Simulation summary

gas-phase dissociative ionization e⁻ + SnH(OMe)2 → SnH(OMe) + OCH3⁺ (rearranged) + 2 e⁻
functional: r2SCAN-D4//ωB97X-D3(BJ)
remark: not checked against measurements
thermochemical threshold Eth(0 K): 9.21 eV

the gas-phase dissociative ionization e⁻ + OsS3 → OsS2⁺ + S + 2 e⁻
functional: ωB97M-V//ωB97X-D3(BJ)
remark: not checked against measurements
thermochemical threshold Eth(0 K): 13.39 eV

F⁻ + GeFCl₂⁺ ion-pair channel of gas-phase GeF₂Cl₂ under electron impact
functional: CCSD(T)//ωB97X-D3(BJ)
remark: not checked against measurements
thermochemical threshold Eth(0 K): 10.78 eV

gas-phase DEA channel Ti(NH₂)₃ + e⁻ → Ti(NH₂)₂ + NH₂⁻
functional: PBE0-D3(BJ)//ωB97X-D3(BJ)
remark: not checked against measurements
thermochemical threshold Eth(0 K): 3.45 eV

the gas-phase dissociative electron attachment e⁻ + Si(NMe2)3(OMe) → Si(NMe2)3⁻ + OCH3
functional: ωB97M-V//ωB97X-D3(BJ)
remark: not checked against measurements
thermochemical threshold Eth(0 K): 4.11 eV

gas-phase dissociative ionization e⁻ + ZrCl3(OMe) → ZrCl2(OMe)⁺ + Cl + 2 e⁻
functional: CCSD(T)//ωB97X-D3(BJ)
remark: not checked against measurements
thermochemical threshold Eth(0 K): 12.16 eV

the gas-phase ion-pair formation e⁻ + GeH3(OtBu) → GeH2(OtBu)⁺ + H⁻ + e⁻
functional: B2GP-PLYP-D3(BJ)//ωB97X-D3(BJ)
remark: not checked against measurements
thermochemical threshold Eth(0 K): 9.80 eV

gas-phase dissociative ionization e⁻ + Mg(NH2)(OiPr) → Mg(OiPr)⁺ (rearranged) + NH2 + 2 e⁻
functional: r2SCAN-D4//ωB97X-D3(BJ)
remark: not checked against measurements
thermochemical threshold Eth(0 K): 10.42 eV

gas-phase dissociative ionization e⁻ + Sb(vinyl)2 → Sb(vinyl)⁺ + C2H3 + 2 e⁻
functional: PBE0-D3(BJ)//ωB97X-D3(BJ)
remark: not checked against measurements
thermochemical threshold Eth(0 K): 10.55 eV

the gas-phase dissociative electron attachment e⁻ + Ga(tBu) → Ga⁻ + tBu
functional: B2GP-PLYP-D3(BJ)//ωB97X-D3(BJ)
remark: not checked against measurements; an atom's spin-orbit lowering may be too small
thermochemical threshold Eth(0 K): 2.03 eV

reaction BOF₂(g) + e⁻ → BOF(g) + F⁻(g)
functional: r2SCAN-D4//ωB97X-D3(BJ)
remark: not checked against measurements
thermochemical threshold Eth(0 K): 0.05 eV

reaction AlH₃(AsH₃)(g) + e⁻ → AlH₂(AsH₃)(g) + H⁻(g)
functional: PBE0-D3(BJ)//ωB97X-D3(BJ)
remark: not checked against measurements
thermochemical threshold Eth(0 K): 2.79 eV